Computed values

| crystal | symmetry | system | method | remark | result |
|---|---|---|---|---|---|
| cyclo[CH(O)CHCHCHCH] adsorbed on Ru(0001) | - | - | rev-vdW-DF2 | - | shortest bond from adsorbate O to surface Ru 1.97 Å; shortest bond from adsorbate C to surface Ru 2.15 Å; O-C bond length within the adsorbate 1.41 Å; longest C-C bond length within the adsorbate 1.53 Å |
| rutile tin dioxide | P4$_2$/mnm | Ag atom occupying a Sn lattice site, most stable geometry for each charge state | HSE06 | the supercell may bias an open shell's anisotropy; not checked against measurements | slope of the formation energy with tensile biaxial strain in the (001) plane (charge 0) 50 meV/%; slope of the formation energy with tensile strain under uniaxial stress along [100] (charge 0) 10 meV/% |
| gas-phase reaction Mo(NtBu)2(StBu)2 → Mo(NtBu)2(StBu) + StBu | - | - | r2SCAN-D4//PBE0-D3(BJ) | not checked against measurements | bond dissociation enthalpy at 298 K 336.2 kJ/mol |
| Ti(HBr)(NH$_2$)Br$_2$ adsorbed on the N/Ti-terminated TiN(100) surface | - | - | rev-vdW-DF2 | - | net Bader charge on the adsorbate -0.35 e; work function change on adsorption (one adsorbate per 1.07 nm²) 0.35 eV; highest harmonic wavenumber of the adsorbate 3423 cm-1 |
| wurtzite GaN with Ca on 12.5% of the cation sites and Ti on 12.5% of the cation sites | - | stress-free, one quasi-random Ga36Ca6Ti6N48 cell, single domain | r2SCAN | not checked against measurements | piezoelectric constant e33 1.07 C/m²; piezoelectric constant e31 -0.34 C/m²; piezoelectric constant e15 -0.24 C/m²; piezoelectric constant e31,f of a clamped film -0.76 C/m² |
| Cu(P(CH$_3$)$_3$)* → Cu* + P(CH$_3$)$_3$* on Cu(111) | - | - | harmonic transition-state theory on optB88-vdW//rev-vdW-DF2 | the same calculation in rev-vdW-DF2 missed its lab check on barriers | log10 of the forward rate constant in s⁻¹ (200 °C) 5.0; log10 of the forward rate constant in s⁻¹ (300 °C) 6.3; log10 of the forward rate constant in s⁻¹ (400 °C) 7.2; log10 of the backward rate constant in s⁻¹ (300 °C, per site at unit coverages) 8.0 |
| InGaZnO4 | P2/m | vacancy of Ga, with its cations ordered, net spin 1 μB at charge 0 and 0 μB at charge -1 | r2SCAN | one charge is never the lowest (negative U); the same atoms are lower as another defect; the spin is unsure; this method missed its lab check | transition level above valence band (0/-1) 0.82 eV; transition level below conduction band (0/-1) 0.97 eV |
| Hf(OtBu)4 adsorbed on Mo(110), with half a layer of O in threefold hollows (2×1) | - | not dissociated, surface concentration 0.55E14 cm-2 | r2SCAN+rVV10 | at best metastable, as a reacted form is lower in r2SCAN+rVV10 | shortest bond from adsorbate O to surface Mo 2.30 Å; shortest bond from adsorbate Hf to surface O 2.10 Å; largest change in Hf-O bond length on adsorption 0.305 Å; largest change in C-O bond length on adsorption 0.059 Å; largest change in C-C bond length on adsorption -0.014 Å |
| shorted AlN thin-film capacitor (wurtzite structure, (0001) orientation) with ZrB$_2$(0001) electrodes terminated by zirconium | - | 8 cation layers thick, AlB$_2$-type ZrB$_2$ strained to match the film, single domain with abrupt interfaces, layers numbered along the polarization direction | r2SCAN+rVV10 | not checked against measurements | mean cation Bader charge in cation plane 1 2.39 e; mean cation Bader charge in cation plane 2 2.40 e; mean cation Bader charge in cation plane 3 2.40 e; mean cation Bader charge in cation plane 4 2.40 e; mean cation Bader charge in cation plane 5 2.40 e; mean cation Bader charge in cation plane 6 2.40 e |
| a shorted capacitor of polar (Pca21) Hf0.5Zr0.5O2 (001) between Ti-ended TiN(111) electrodes | - | 8 cation planes thick, ordered alloy, rock-salt TiN strained to fit the film, abrupt single-domain model, polarization counted from cubic fluorite, with 1/6 O removed for each outermost cation at its top interface, polarized toward the top interface | RPBE on r2SCAN+rVV10 geometries | not checked against measurements; the reference film became distorted at an interface; includes any change in the interface's reconstruction | energy change from the stoichiometric interface (relative to O2 at 0 K, uncorrected) 5.37 eV per O removed |
| the aqueous equilibrium [Cu(H2O)6]²⁺ + C10H12N2O8⁴⁻ ⇌ [Cu(C10H12N2O8)]²⁻ + 6 H2O | - | ligand, in any protonation state: ethylenediaminetetraacetate | r2SCAN-D4/SMD//B3LYP-D4 with no outer waters | the same calculation in ωB97M-V/SMD missed its lab check; the method's mean absolute error on like measurements is 8.8 log units | log10 of the binding constant at 25 °C 50.8 |
| amorphous indium gallium zinc oxide with an atomic ratio of In:Ga:Zn = 5:1:3 | - | O atom (bonded to 2 In and 2 Zn; 2.55 Å from the defect) at interstitial H (charge -1; as H on metal; nearest metals In at 1.8 Å, Zn at 1.9 Å, In at 2.7 Å, Zn at 2.8 Å and Zn at 3.6 Å) | HSE06 on r2SCAN geometries | such values missed their lab check; a learned potential made the glass; usually not the lowest form at this charge | quadrupole coupling C_Q of ¹⁷O 1.22 MHz |
| bare Si(100), with buckled dimers (p(2×2)) | - | surface Si atom (bonded to 3 Si, and to C of the adsorbate; 0.3 Å below the adsorbate-free surface's top heavy atom) beside intact adsorbed RuCp2, coverage 0.85 per nm² | PBEsol ΔSCF on r2SCAN+rVV10 geometries | its lab check passed, but had no case like this; partly dissociated, with a bond stretched by over 18% | core-level Si 2p3/2 binding energy (from the vacuum level of the adsorbate-free surface, calibrated to one measured line) 104.18 eV; core-level Si 2p3/2 binding-energy shift (relative to the substrate's own line) -0.16 eV |
| an adlayer of atomic H on Sc/Si-terminated ScSi(010) (axes c < a < b) | - | 1.16 nm² cell | optB88-vdW//rev-vdW-DF2 | not checked against measurements; the surface itself rearranges; the program warned about an electronic state | mean formation energy per adsorbate (23.2 per nm², against H2(g)) 0.08 eV |
| amorphous InZnO_x (In/Zn = 1/3) | - | Zn atom (bonded to 4 O; 2.49 Å from the defect) at an O vacancy holding one H (charge +1; as H on metal; the missing O was bonded to 1 In and 3 Zn; nearest metals Zn at 1.7 Å, In at 2.1 Å, Zn at 2.2 Å, Zn at 2.5 Å and Zn at 3.1 Å) | HSE06 on r2SCAN geometries | such values missed their lab check; a learned potential made the glass; the sign means little, as η is near 1 | quadrupole coupling C_Q of ⁶⁷Zn 18.9 MHz |
| gaseous BCl2(OPh) | - | name: dichloro(phenoxy)borane | ωB97M-V//ωB97X-D3(BJ) | - | root-mean-square radius of the extra electron's orbital in the relaxed anion 1.9 Å |
| monoclinic hafnia | P2$_1$/c | S atom occupying an O lattice site, 3-coordinate O site, mean O–Hf bond length 2.08 Å, spin-only moments 0 μB (charge +2) and 1 μB (charge +1) | HISS | it has rearranged away from the named sites; one charge is never the lowest (negative U); this method missed its lab check | transition level above valence band (+2/+1) 3.13 eV; transition level below conduction band (+2/+1) 3.44 eV |
| gaseous Et2S2 | - | name: diethyl disulfide | PBE0-D3(BJ)//ωB97X-D3(BJ) | - | vertical ionization energy 8.52 eV; adiabatic ionization energy 7.68 eV |
| amorphous Si3N4 with 4.3 NH2 and 4.3 NH per nm² | - | reaction Mo(CO)6 → MoC6O6(NH2)* (in which the surface's Si-N bond parts, with what it took from the surface in brackets) at a full inhibitor layer of methanesulfonic acid (bound by MeSO3H + NH2* → CH3SO3* + NH3; 3.4 per nm²), less one molecule per cell,, 1.16 nm² cell, gas at 10 Pa | transition-state theory on optB88-vdW//r2SCAN+rVV10 | not checked against measurements; its edge-sharing tetrahedra may be unusually reactive; one patch of a glass that a learned potential made; the product can fall back, so it assumes a further step that takes 1 s; the slab has a lower form; with estimated vibrations | log10 of the net rate per site in s⁻¹, ignoring competing reactions (150 °C) -17.1; log10 of the net rate per site in s⁻¹, ignoring competing reactions (250 °C) -16.1; log10 of the net rate per site in s⁻¹, ignoring competing reactions (350 °C) -15.6 |
| gas-phase reaction Ru(EtCp)(dmpd) + HF → Ru(EtCp)F + Hdmpd | - | dmpd: 2,4-dimethylpentadienyl | r2SCAN-D4//PBE0-D3(BJ) | not checked against measurements | reaction enthalpy at 298 K 157.6 kJ/mol |
| chlorine interstitial (Cl_i) in amorphous In-Ga oxide with In:Ga = 1:5 | - | at a site where it rests at charge -1 as a chloride ion, with Cl bonded to Ga at 2.43 Å, Fermi level at the conduction band minimum, against ½Cl2 | HISS | a learned potential made the glass; not checked against measurements; one site in one model | formation energy (charge -1) -1.97 eV |
| amorphous indium gallium zinc oxide with an atomic ratio of In:Ga:Zn = 2:3:1 | - | O atom (bonded to 1 In, 1 Ga and 2 Zn; 2.56 Å from the defect) at an O vacancy (charge 0; the missing O was bonded to 1 In and 2 Ga; nearest metals Ga at 1.4 Å, Ga at 1.7 Å, In at 2.3 Å, Ga at 3.5 Å and Zn at 3.6 Å) | r2SCAN | such values missed their lab check; a learned potential made the glass | quadrupole coupling C_Q of ¹⁷O 3.28 MHz; field-gradient asymmetry η 0.21 |
| beta-Ga2O3 | C2/m | Pt on Ga's site, on the Ga site with 6 O neighbours at a mean 2.00 Å, net spin 1 μB at charge 0 and 0 μB at charge -1 | HISS | such values missed their lab check | vertical photoionization energy (electron release from charge -1) 2.27 eV |
| low-density a-SiO$_2$ | - | one Ar atom, at the transition state in the bottleneck of one simulation cell, within a ring of 10 Si and 10 O, centered 2.87 Å from the nearest atom of the unperturbed glass, shortest contact Ar···O 2.97 Å | r2SCAN+rVV10 | the glass is a bond-switching model; the top is approximate, as no saddle converged | harmonic wavenumber of the guest with the glass held still (highest mode) 130 cm-1; harmonic wavenumber of the guest with the glass held still (2nd highest mode) 70 cm-1 |